DFT results

interstitial hydrogen close to the interface of a-HfO2 on 1L WSe2, monolayer WSe2, 0.4 Å from interface 2, O CN = 1 at q = +1, Hf CN = 1 at q = -1 by HISS (remark: one site in one model; shallow levels aren't counted; its depth differs with its charge) → stable charge across the gap of monolayer WSe2 1 e